First-principles data

compound & space group & theory & remark & net moment [μB per atom] \\
\hline
Zr$_{5}$ZnCe$_{2}$N$_{10}$ & Cm & DFT-r2SCAN & - & 0.00 \\
In$_{4}$Nb & Im-3m & DFT-r2SCAN & the magnetic order is undecided & 0.00 \\
GaZn$_{2}$Nb & P4/mmm & revTPSS & - & 0.00 \\
Al$_{5}$La$_{3}$O$_{12}$ garnet & - & DFT-r2SCAN & - & 0.00 \\
YSc$_{7}$V$_{7}$O$_{32}$N & Fmm2 & DFT-HSE06 & - & 0.00 \\
Ge$_{3}$Te$_{5}$ & P-3m1 & DFT-r2SCAN & - & 0.00 \\
TaLu$_{4}$C$_{4}$ & C2/m & DFT-r2SCAN & the magnetic order is undecided & 0.10 \\
Al$_{2}$Ti$_{4}$C$_{3}$ & R-3m & DFT-r2SCAN & - & 0.00 \\
Ni2PdPt6 & P-31m & DFT-r2SCAN & - & 0.00 \\
silicon diselenide (SiSe$_{2}$) & P4$_{2}$/nmc & DFT-r2SCAN & - & 0.00 \\
PbLaRhTiO6 & Pc & DFT-r2SCAN & - & 0.00 \\
Hf2OsBi & P4/mmm & DFT-r2SCAN & - & 0.00 \\
Nb$_{6}$SbTe & Pm-3 & DFT-r2SCAN & - & 0.00 \\
TaCo3 & P63/mmc & DFT-r2SCAN & - & 0.00 \\
Sc2GeTe & Cmcm & DFT-r2SCAN & - & 0.00 \\
SnMg$_{2}$PbO$_{6}$ & R3 & DFT-HSE06 & - & 0.00 \\